First-principles data

Compound	Symmetry	System	Method	Length of lattice vector a [Å]	c-axis lattice parameter [Å]	Volumetric mass density [g cm⁻³]	Average nearest-neighbour interatomic distance [Å]	Shortest P nearest-neighbour distance [Å]	d_max from P to its first coordination shell [Å]
GaB2N2P	I-4m2	+3.6% biaxial strain in the (001) plane	DFT (PBEsol)	3.082	12.63	4.160	1.809	1.930	1.930